Computed values

β-Si₃N₄(0001) (6.0 NH₂/nm², 6.0 NH/nm²), surface N atom (bonded to 3 Si, and to Hf of the adsorbate; 1.2 Å below the adsorbate-free surface's top heavy atom) beside the adsorbed product of the step N-H* + N-Hf(NMe2)3* → (N)2Hf(NMe2)2* + HNMe2 (earlier: Hf(NMe2)4 binds at N-H and loses NMe2 as HNMe2), surface concentration Γ = 0.67 nm⁻² by HSE06 ΔSCF on r²SCAN+rVV10 geometries (remark: its lab check passed, but had no case like this; the product may have lower forms) => core-level N 1s binding energy (from the vacuum level of the adsorbate-free surface, calibrated to one measured line) 400.78 eV, core-level N 1s binding-energy shift (relative to the substrate's own line) 0.35 eV
ZB gallium(III) arsenide, Er incorporated on the Ga sublattice, N_defect = 1E+20 cm-3, zero defect charge by PBEsol (partly with r²SCAN force constants) + T-matrix and Boltzmann transport (remark: the same calculation in r2SCAN missed its lab check; from a small supercell, whose images affect the defect strongly) => lattice thermal conductivity at 300 K (with only the defect's mass change) 24.3 W/(m K), lattice thermal conductivity at 300 K (with only the defect's force-constant change) 18.7 W/(m K)
gas-phase reaction CH2CCH2 → CH2CCH + H by PBE0-D3(BJ) => reaction enthalpy at 298 K 371.6 kJ/mol, reaction entropy at 298 K and 1 bar 126 J/(mol K)
reaction cyclo[CH(Si)CHCHCHCH]* → (Cp)* + Si* on Ni-terminated δ-Ni2Si(100) (axes b < a < c) by harmonic transition-state theory on optB88-vdW//rev-vdW-DF2 (remark: the same calculation in rev-vdW-DF2 missed its lab check on barriers; the surface itself rearranges) => log10 of the backward rate constant in s⁻¹ (300 °C, per site at unit coverages) 8.7
indium zinc oxide (amorphous, 1 In per 1 Zn), Zn atom (bonded to 4 O at 1.98 to 2.04 Å), defect-free quenched configuration #3 by r²SCAN with semicore states (remark: such values missed their lab check; a learned potential made the glass; the sign means little, as η is near 1) => quadrupole coupling C_Q of ⁶⁷Zn 18.4 MHz
near-interface Si dangling bond (back bonds: 2 N, 1 O) in Si₄O₅N₂ on Si(001), 4.1 Å into the amorphous Si4O5N2 from interface 1, total charge 0, reaction: Si-F + H2O → Si-OH + HF by r²SCAN+rVV10 (remark: one path at one site in one model; an end point may not be fully relaxed; not checked against measurements) => energy of the initial state relative to the neutral passivated site alone and H2O in the gas -0.49 eV, energy of the transition state relative to the neutral passivated site alone and H2O in the gas 1.24 eV
MoOI* → MoI* + O* on Mo(110) by rev-vdW-DF2 (remark: this method missed its lab check) => activation barrier from the adsorbed reactant 0.39 eV
4H-carborundum, native C interstitial, 4H polytype, charge 0, spin 1, about Cs symmetry, nucleus: Si with 4 C at 1.78 to 1.89 Å, 2.64 Å from the atom with the most spin by HSE06 (remark: the isotropic part lacks core polarization) => principal ²⁹Si hyperfine value (smallest in size) -47.1 MHz, principal ²⁹Si hyperfine value (middle in size) -47.4 MHz, principal ²⁹Si hyperfine value (largest in size) -61.5 MHz
near-interfacial V_O defect with one S atom added, a-HfO₂ on a-In₂O₃, a-In₂O₃ side of interface 1, d = 0.6 Å by r²SCAN (remark: one site in one model; a metastable level in HSE06; the glass itself may hold the carrier; includes a wider rearrangement of the stack; the same calculation in HSE06 missed its lab check) => transition level above valence band of amorphous In2O3 (+3/+2) 0.01 eV, transition level above valence band of amorphous In2O3 (+1/0) 0.53 eV
amorphous phase of InGaZnO₄ (3 K/ps quench), Zn atom (neighbours O at 1.90, 1.94, 1.99 and 2.33 Å; H at 1.81 Å; nearest metal Zn at 2.78 Å; 1.81 Å from the defect) at interstitial H (charge 0; as H on metal; nearest metals Zn at 1.8 Å, Zn at 2.1 Å, In at 2.6 Å, Zn at 2.8 Å and In at 3.1 Å) by HSE06 on r²SCAN geometries (remark: a learned potential made the glass; the structure isn't a minimum in HSE06; this form is never the stable one in HSE06) => net s spin on the atom (in its PAW sphere) -0.006 electrons, net p spin on the atom (in its PAW sphere) 0.022 electrons, net d spin on the atom (in its PAW sphere) 0.045 electrons
gaseous NbH2, name: niobium dihydride by ωB97M-V//ωB97X-D3(BJ) => Nb 4d share of the extra electron's orbital in the relaxed anion 98 %, root-mean-square radius of the extra electron's orbital in the relaxed anion 1.4 Å
surface-hydroxylated m-HfO₂(1̄11) (2.3 OH_t and 2.3 OH_br per nm²), Hf atom (in Br2HHfO; bonded to O and 2 Br, and to 3 O of the surface) of the adsorbed product of the step O-HfBr3* + H2O → O-HfBr2(OH)* + HBr (earlier: HfBr4 binds at O-H and loses Br as HBr), surface concentration Γ = 0.76 nm⁻² by r²SCAN ΔSCF on r²SCAN+rVV10 geometries (remark: its lab check passed, but had no case like this; its calibration, in a metal, may not carry over; the product may have lower forms; less sure for a transition metal in a compound) => core-level Hf 4f7/2 binding energy (from the vacuum level of the adsorbate-free surface, calibrated to one measured line) 21.80 eV
the reaction Ir(EtCp)(chd)* → Ir(chd)* + (EtCp)* on Ir(111) precovered with 1.2 (EtCp) per nm², 1.61 nm² cell, chd: 1,3-cyclohexadiene by harmonic transition-state theory on r²SCAN+rVV10//rev-vdW-DF2 (remark: the same calculation in rev-vdW-DF2 missed its lab check on clean surfaces' barriers; DFT didn't follow the whole path; the saddle is mainly another motion than the bond's breaking; may be too fast, as any rise to the separated fragments isn't counted) => log10 of the forward rate constant in s⁻¹ (200 °C) 5.9, log10 of the forward rate constant in s⁻¹ (300 °C) 6.9, log10 of the forward rate constant in s⁻¹ (400 °C) 7.6
Ni(dmap)2 adsorbed on Ni/Si-terminated NiSi(111), dmap: 1-dimethylamino-2-propoxide by rev-vdW-DF2 (remark: some starts fell apart, so it may be short-lived) => shortest bond from adsorbate Ni to surface Si 2.30 Å, shortest bond from adsorbate Ni to surface Ni 2.48 Å, shortest bond from adsorbate O to surface Si 1.78 Å, longest C-C bond length within the adsorbate 1.53 Å, longest Ni-O bond length within the adsorbate 2.09 Å, longest C-O bond length within the adsorbate 1.46 Å
reaction Ru(C2H5)Cp(CO)2* → RuCp(CO)2* + C2H5* on Ru(10-15) by r²SCAN+rVV10//rev-vdW-DF2 (remark: this method puts whole depositions too far uphill) => reaction energy (each species adsorbed separately) -1.86 eV
gaseous TiF4(AsH3), name: (arsine)tetrafluorotitanium by PBE0-D3(BJ)//ωB97X-D3(BJ) (remark: not checked against measurements) => vertical ionization energy 11.04 eV, adiabatic ionization energy (the cation is in loosely held pieces) 9.47 eV, vertical electron affinity 0.56 eV, adiabatic electron affinity 1.59 eV, anion vertical detachment energy 2.73 eV
wurtzite Al0.83Sc0.17N with Lu on 4.17% of the cation sites, stress-free, one quasi-random Al38Sc8Lu2N48 cell by r²SCAN+rVV10 => effective coordination number of Al 4.0, mean bond length of Al 1.902 Å, effective coordination number of Lu 4.0, mean bond length of Lu 2.135 Å, effective coordination number of Sc 4.0, mean bond length of Sc 2.067 Å
gaseous NbFCl4, name: tetrachlorofluoroniobium by PBE0-D3(BJ)//ωB97X-D3(BJ) (remark: not checked against measurements) => vertical ionization energy 11.18 eV, adiabatic ionization energy 10.25 eV, vertical electron affinity 2.46 eV, adiabatic electron affinity 3.15 eV, anion vertical detachment energy 3.43 eV
Si(001)–HfO₂ interface, O atom (bonded to 1 H at 0.96 Å and 3 Hf at 2.13 to 2.64 Å; bonded to the added H; 2.9 Å into the amorphous HfO2 from the interface) at interstitial H (charge +1; 2.2 Å into the amorphous HfO2 from the interface) in a stack by HSE06 ΔSCF (remark: atoms' shifts narrowly missed their lab check; one small model of the interface) => core-level O 1s binding-energy shift (relative to the same atom without the defect) 2.52 eV
neutral S atom interacting with a neutral As atom in vacuum, zero of energy at infinitely separated atoms, lowest electronic state obtained by scalar-relativistic LDA (remark: not checked against measurements) => interaction energy (0.2 Å apart) 9904.5 eV, interaction energy (0.25 Å apart) 6124.7 eV, interaction energy (0.3 Å apart) 3955.8 eV, interaction energy (0.35 Å apart) 2681.3 eV, interaction energy (0.4 Å apart) 1900.4 eV, interaction energy (0.45 Å apart) 1397.7 eV
Si(100)-(2×1), with one I on each dimer atom, etch step (*Si)2(*SiI)SiI + HI(g) → (*Si)(*SiI)SiI2 + *SiH (HI breaking the Si-Si back bond), 1.18 nm² cell by HSE06-D3(BJ)//r²SCAN+rVV10 (remark: includes the strain of a crowded layer; its k-points omit Γ, so the gap may be too wide) => calculated gap of the thin slab with its surface states (before the step) 1.84 eV, highest occupied level of the slab (before the step, relative to vacuum) -5.86 eV, lowest unoccupied level of the slab (before the step, relative to vacuum) -4.01 eV, calculated gap of the thin slab with its surface states (at the transition state) 1.59 eV, calculated gap of the thin slab with its surface states (with the products adsorbed) 1.84 eV
bare W(110) versus amorphous Si₃N₄ with 4.3 NH₂ and 4.3 NH per nm², initial uptake of Mo(CO)6 after the inhibitor trichloro(propyl)silane (100 Pa; a full layer wherever it stays), gas-phase precursor at a pressure of 10 Pa by transition-state theory on rev-vdW-DF2//r²SCAN+rVV10 (no better than guessing on published processes) (remark: this method missed its lab check on sticking probabilities; first steps on ideal surfaces, not a film's selectivity; one patch of a glass that a learned potential made; the slab has a lower form; this approach missed its lab check on selectivity; uptake on Si3N4 may be too low; uptake on W(110) is rough) => log10 of the uptake rate on W(110) over that on Si3N4 (150 °C) 29.2, log10 of the uptake rate on W(110) over that on Si3N4 (250 °C) 24.4
D022 Al3Ta(112) with a flat, clean surface, (1×1) surface cell by PBEsol with spin–orbit coupling + Boltzmann transport (remark: the same calculation in r2SCAN missed its lab check on pure metals) => diffuseness 1 - p of electron scattering (share of drift momentum lost, 0 if specular) 0.629, added resistivity times thickness per surface of a thick film (averaged over current directions) 87.12 μΩ cm nm, added resistivity times thickness per surface of a thick film (current along [11-1]) 128.24 μΩ cm nm, added resistivity times thickness per surface of a thick film (current along [1-10]) 45.97 μΩ cm nm, diffuseness 1 - p of electron scattering (share of drift momentum lost, 0 if specular) (before relaxation) 0.641, added resistivity times thickness per surface of a thick film (if it were fully diffuse) 138.44 μΩ cm nm
clean W(110), H2O adsorbed on a full inhibitor layer of aniline (bound by aniline → C6H6N* + ½ H2; 2.0 per nm²), slab cell with a surface area of 1.48 nm² by rev-vdW-DF2//r²SCAN+rVV10 (remark: r2SCAN+rVV10 missed its lab check on layers' densities and losses; includes a rearrangement of the surface) => molecular adsorption energy (negative if bound) -0.70 eV
the gas-phase dissociative ionization e⁻ + IrCl3(NH2) → IrCl3⁺ + NH2 + 2 e⁻ by B2GP-PLYP-D3(BJ)//ωB97X-D3(BJ) (remark: not checked against measurements; spin-contaminated; a ground state's spin is unsure) => thermochemical threshold energy at 0 K 11.78 eV
antipolar Pbca-HfO₂ with 6.25% of the host cations replaced by silicon, polar-phase (111) in-plane lattice, ε∥ = +3%, this phase in its lowest-energy epitaxial orientation, single quasirandom Hf₃₀Si₂O₆₄ supercell by r²SCAN+rVV10 (remark: not checked against measurements) => shortest edge of the pseudocubic cell 5.062 Å, middle edge of the pseudocubic cell 5.095 Å, longest edge of the pseudocubic cell 5.255 Å
H₂O on the Al/Sc-terminated (111) surface of Al₃Sc by detailed balance with unit sticking on optB88-vdW//rev-vdW-DF2 (remark: the same calculation in rev-vdW-DF2 missed its lab check on binding energies) => log10 of the desorption rate constant in s⁻¹ (200 °C) 7.1, log10 of the desorption rate constant in s⁻¹ (300 °C) 8.4, log10 of the desorption rate constant in s⁻¹ (400 °C) 9.2
an isolated pair of neutral Y and Xe atoms, lowest electronic state found, positive if the Xe end is positive by scalar-relativistic r²SCAN => dipole moment (3.75 Å apart) 1.35 D
wurtzite GaN (P63mc), Ge on Ga's site next to a vacancy of N, charge 0, atom: N with 3 Ga at 1.93 to 1.96 Å and 1 Ge at 1.98 Å, 2.0 Å from the defect by r²SCAN (remark: the vacancy's electrons may be shared out unevenly) => Bader charge of N (ground state) -1.60 e, change in the Bader charge of N (from the perfect crystal) 0.01 e
splitting of surface-bound BO into adsorbed boron and oxygen atoms on Si-terminated tetragonal MoSi₂(112) by RPBE//rev-vdW-DF2 (remark: a lower path, on which other bonds change too, may exist) => activation barrier from the adsorbed reactant 1.78 eV
SiHCl3 adsorbed on TiN(111), with a full layer of O in the places of the next N, and H on one O in three, coverage 1.08 per nm², intact by r²SCAN+rVV10 (remark: not checked against measurements; an idealized termination) => adsorption energy (negative if bound) -0.51 eV
Al₂Sc (Fd3̄m), missing Sc atom by RPBE + dilute-defect thermodynamics (remark: not checked against measurements) => effective formation energy at low temperature (stoichiometric crystal) 1.83 eV